Simulation summary

According to HSE06+BSE, AlCs₂H₆Li in No. 225 has a ground-state direct-exciton binding energy of 0.535 eV, a reflectance at 589 nm of 13.57 % and a refractive index at a wavelength of 589 nm of 2.167.
According to rev-vdW-DF2, CuSe₆V₂ in No. 12 has an average DOS within approximately ±0.2 eV of the Fermi level of 0.447 states/eV per atom.
According to HSE06, Ag₇In in No. 47 (lattice parameters set to Ag₇Al values) has a calculated bandgap of 0.00 eV.
At the PBEsol level, SrBa4O5 in C2/m shows an average volume per atom of 19.9 Å^3/atom.
According to HSE06+D3(BJ), C₁₄H₈S₆ in No. 14 (2 GPa) has a calculated bandgap of 1.51 eV.
According to mBEEF, IrSiP in Pmn21 (+1.5% biaxial strain in the (010) plane, other dimensions held) has a calculated minimum direct band gap of 0.802 eV.
According to PBEsol, CHfNNb in No. 160 has an average volume per atom of 11.3 Å^3/atom.
According to r2SCAN, Ag₂BaGeSSe₃ in No. 1 has an E_f of -0.87 eV atom⁻¹.
At the BEEF-vdW level, Hg₆Mg₂S₅Se₃ in No. 156 (ε_biax = +1.2% in the (11-20) plane) shows an energy relative to the unstrained structure of 1.433 meV/atom and an average in-plane stress (σ_xx + σ_yy)/2 (tensile > 0) of 0.728 GPa.
At the MACE-MPA-0 (machine-learned potential) level, Hf2Rh2GaAl in P-6m2 shows a lowest Γ-point phonon frequency excluding acoustic modes (imaginary reported as negative) of 52.63 cm^-1.
At the PBEsol level, Al₂Co₂NiRu in No. 156 (2.5 GPa) shows an average DOS within approximately ±0.2 eV of the Fermi level of 0.837 states/eV per atom, a spin polarisation of the electronic states near the Fermi level of 8.05 % and a highest spin moment of any atom of 0.699 Bohr magnetons.
At the r2SCAN+D3(BJ) level, VMoS2Se2 in R3m (-2.4% biaxial strain in the (0001) plane) shows a net magnetic moment μ of 0.15 μ_B/atom.
At the r2SCAN level, Co₉FePt₂ in No. 156 shows an average volume per atom of 11.9 Å^3/atom.
At the HSE06 level, HfO₄V in No. 12 shows a calculated bandgap of 3.07 eV.
At the RPA@r2SCAN level, P₄ScZr in No. 191 shows an E_f of -0.36 eV atom⁻¹.
According to PET-OMat-S (machine-learned potential), CrRbS₂ in No. 15 (remark: doubtful: it relaxed to a cell whose proportions differ from the given one's by over 8%) has a Hill-averaged shear modulus G_H of 8.78 GPa, an isotropic Young's modulus in the Voigt–Reuss–Hill (VRH) scheme of 23.06 GPa, a highest Γ-point phonon frequency of the simulation cell of 453.6 cm^-1, a polycrystalline Poisson's ratio ν (Hill average) of 0.313, a polycrystalline P-wave velocity of 3.250 km/s and a polycrystalline transverse sound velocity of 1.696 km/s.